DFT results

CH₃CHCH₂ adsorption on Ru/Si-terminated CsCl-type RuSi(110) / optB88-vdW//rev-vdW-DF2 (remark: the same calculation in rev-vdW-DF2 missed its lab check on binding energies) / harmonic free energy of adsorption at 10 Pa and 200 °C: 0.42 eV / harmonic free energy of adsorption at 10 Pa and 300 °C: 0.68 eV / harmonic free energy of adsorption at 10 Pa and 400 °C: 0.94 eV
Al(MeCp)I2 adsorbed on Al/Sc-terminated Al3Sc(111) / rev-vdW-DF2 (remark: this method missed its lab check on binding energies) / harmonic free energy of adsorption at 10 Pa and 200 °C: -1.13 eV / harmonic free energy of adsorption at 10 Pa and 300 °C: -0.85 eV / harmonic free energy of adsorption at 10 Pa and 400 °C: -0.58 eV
MoO2(acac)2 adsorbed on Mo(321), acac: acetylacetonate / RPBE//rev-vdW-DF2 (remark: the same calculation in rev-vdW-DF2 missed its lab check on binding energies; some starts fell apart, so it may be short-lived) / harmonic free energy of adsorption at 10 Pa and 200 °C: -1.67 eV / harmonic free energy of adsorption at 10 Pa and 300 °C: -1.31 eV / harmonic free energy of adsorption at 10 Pa and 400 °C: -0.96 eV
SiF4 adsorbed on Si-terminated ZrSi2(021) (axes c < a < b) / rev-vdW-DF2 (remark: this method missed its lab check on binding energies) / harmonic free energy of adsorption at 10 Pa and 200 °C: 0.86 eV / harmonic free energy of adsorption at 10 Pa and 300 °C: 1.07 eV / harmonic free energy of adsorption at 10 Pa and 400 °C: 1.28 eV
Si₃H₈ on Ni-terminated δ-Ni₂Si(100), axes b < a < c / RPBE//rev-vdW-DF2 (remark: the same calculation in rev-vdW-DF2 missed its lab check on binding energies; an adsorbate has partly split) / harmonic free energy of adsorption at 10 Pa and 200 °C: -0.80 eV / harmonic free energy of adsorption at 10 Pa and 300 °C: -0.50 eV / harmonic free energy of adsorption at 10 Pa and 400 °C: -0.20 eV
Ta(CH3)3Cl2 adsorbed on Al-terminated Al3Ta(110) / r2SCAN+rVV10//rev-vdW-DF2 (remark: the same calculation in rev-vdW-DF2 missed its lab check on binding energies; an adsorbed state has a lower form, perhaps behind a barrier) / harmonic free energy of adsorption at 10 Pa and 200 °C: 0.71 eV / harmonic free energy of adsorption at 10 Pa and 300 °C: 0.97 eV / harmonic free energy of adsorption at 10 Pa and 400 °C: 1.22 eV
surface-bound HCl on silicon-terminated TaSi₂(101̄2) / r2SCAN+rVV10//rev-vdW-DF2 (remark: the same calculation in rev-vdW-DF2 missed its lab check on binding energies) / harmonic free energy of adsorption at 10 Pa and 200 °C: 0.72 eV / harmonic free energy of adsorption at 10 Pa and 300 °C: 0.91 eV / harmonic free energy of adsorption at 10 Pa and 400 °C: 1.10 eV
cyclic CH(CH₂CH₃)CH₂CH₂CH₂CH₂ adsorbed on the Ru(101̄5) surface / r2SCAN+rVV10//rev-vdW-DF2 (remark: the same calculation in rev-vdW-DF2 missed its lab check on binding energies) / harmonic free energy of adsorption at 10 Pa and 200 °C: -0.14 eV / harmonic free energy of adsorption at 10 Pa and 300 °C: 0.13 eV / harmonic free energy of adsorption at 10 Pa and 400 °C: 0.39 eV